DFT results

| Formula | Symmetry | System | Theory | Calculated band gap [eV] | measured |
|---|---|---|---|---|---|
| rhombohedral PbTiBr6 | R3 | - | PBE0 | 3.1 | - |
| tetragonal FeGa3 | P4_2/mnm | +2.4% biaxial strain in the (001) plane | PBE0 | 1.4 | - |
| In2GeHfO7 | Cm | - | DFT (PBE) | 2.4 | - |
| trigonal InVC2 | P3m1 | - | r2SCAN meta-GGA | 0.0 | - |
| Pb2HfRuO6 | I4mm | on the lattice of Pb2HfZrO6 | DFT (PBEsol) | 0.0 | - |
| rocksalt ZrN | - | at 10 GPa | DFT (PBE) | 0.0 | ZrN (NaCl type, Fm-3m) at ambient pressure: band gap 0 eV (a metal, no gap) |
| monoclinic TaNbN | Cm | +4.5% biaxial strain in the (001) plane, other dimensions held | DFT (PBEsol) | 0.0 | - |
| orthorhombic Nb2TiTaO8 | Pmmm | on the lattice of Nb2TiVO8 | DFT (PBE) | 0.0 | - |